Tl6SiGeF14 [Cmmm] by DFT-PBEsol -> volume 16.6 Å³/atom
hexagonal perovskite rubidium nickel chloride by DFT-r2SCAN (remark: not the ground state) -> lattice constant a 6.969 Å, lattice constant c 5.884 Å [expt.: a = 6.95, c = 5.9 Å (298 K)]
BaNCSCl (010) surface [P21/m], 9.3 Å film by PBEsol+D3 -> electron affinity 1.72 eV
SnSiC2 [R3m], Si-site In, 1 in 7 by DFT-PBEsol (remark: doubtful: it includes the strain energy of another functional's geometry) -> substitution energy 2.39 eV
Tl2WCl6 (111) surface [Fm-3m], 5.8 Å film by DFT-PBE -> density of states within about 0.2 eV of the Fermi level 1.289 states/eV per atom
ZB indium(III) phosphide (110) surface, 12.5 Å film by DFT-PBEsol -> surface energy 0.69 J/m2 [expt.: surface energy = 0.86 J/m² ((110) face, fracture surface energy)]
LiRuGa2, thin film exposing the (110) face, about 11 Å thick, with In for the outermost Ga by DFT-PBE -> computed band gap 0.00 eV
BSb, sheet by DFT-PBE -> electron affinity 4.18 eV
La2Au2SnAs (11-20) surface [P-6m2], 4.7 Å film by DFT-PBE -> surface energy 0.77 J/m2
BaMn2P2 [I4/mmm], P-site Se, 1 in 10 by SevenNet-l3i5 (machine-learned potential) -> substitution energy 0.05 eV
mercuric telluride, thin film exposing the (110) face, about 12 Å thick by HSE06@PBE -> computed smallest direct gap 0.987 eV
CoIr2 (001) surface [C2/c], 10.8 Å film by DFT-r2SCAN (remark: doubtful) -> work function 5.28 eV
Ta2Te [P4/nmm] by DFT-r2SCAN -> computed band gap 0.00 eV
AlGa3P4 [P-43m], Ni substituting for Ga, 1 in 12 by DFT (LDA) (remark: doubtful) -> substitution energy 1.76 eV
Al4TeSeS2, neutral S monovacancy (site 2 of 2) in a sheet, 32-atom cell by LAK (remark: doubtful) -> electron affinity 4.14 eV
manganese phosphorus triselenide [R-3], nanosheet, 1 layer by DFT (LDA) (remark: not the ground state) -> work function 4.96 eV
GaAlPSb [P3m1] by DFT-PBE -> bulk modulus 56 GPa
AlGa2B3N3P3 [P31m] by DFT-PBE (remark: doubtful) -> static dielectric constant 10.6
Y2AlSi2 [Immm], (100) surface, 6.1 Å film by DFT (LDA) -> computed band gap 0.00 eV
CdZnTe2 [P3m1], Zn-site Cu (site 3 of 3), 1 in 9 by DFT-PBEsol (remark: doubtful) -> net spin moment of the cell 0.318 μB, largest spin moment on one atom 0.068 μB
antimony(III) sulfide [C2/m], nanosheet, 1 layer by PBE+D3(BJ) -> computed band gap 1.38 eV [expt.: bulk Sb2S3 (Pnma): band gap = 1.78 eV (298 K, direct)]
AlSc4N5 [R-3m], neutral Al vacancy, 40-atom cell by DFT-r2SCAN (remark: doubtful: the moment doesn't fit the electron count, so bands are partly filled on this k-mesh) -> computed widest gap near the Fermi level 0.495 eV, computed gap between filled and empty levels 0.000 eV
InAl6 [C2/m] by PET-OMAD-S (machine-learned potential) (remark: without LO-TO splitting) -> highest zone-center phonon 299 cm-1
Ta2VC3 (100) surface [Immm], 9.2 Å film by MACE-MPA-0 (machine-learned potential) -> surface energy 2.49 J/m2
MnP-type NiSi [Pnma], (001) surface, 13.7 Å film by MACE-MPA-0 (machine-learned potential) -> surface energy 1.89 J/m2
TaNbO5 [P1], V substituting for Ta (site 3 of 3), 1 in 6 by DFT-r2SCAN -> substitution energy 1.93 eV
Ba3ZrTiSnO9 [Amm2] by SevenNet-0 (machine-learned potential) (remark: doubtful: the cell and its end members may not have kept one structure) -> energy of mixing from Ba3Ti2SnO9 and Ba3Zr2SnO9 in the Cmmm structure 2.805 meV/atom
Ta2NbC3 (100) surface [C2/m], 13.3 Å film by DFT-PBEsol -> density of states within about 0.2 eV of the Fermi level 0.270 states/eV per atom
TaIrS4 [Pmn21], nanosheet, 2 layers by PBE+D3(BJ) (remark: doubtful) -> electron affinity 5.33 eV
Si2GeC [P63mc], C-site N, 1 in 8 by DFT (LDA) (remark: doubtful: it includes the strain energy of another functional's geometry) -> substitution energy -0.55 eV
B4N3P [R-3m], nanosheet, 5 layers by HSE06@PBE (remark: doubtful) -> electron affinity 2.78 eV
CdI2-type hafnium diselenide, nanosheet, 2 layers by MACE-MPA-0+D3(BJ) (machine-learned potential) -> cleavage energy 0.48 J/m2